[r²SCAN] tetragonal GdZr₆WO₁₆ (space group I-4m2): formation energy = -3.49 eV/atom
[r²SCAN] V7Te (space group Fd-3m): density = 7.16 g/cm³, energy above competing phases = 105 meV/atom, cohesive energy = 4.42 eV/atom, states at Fermi level = 0.85 per eV per atom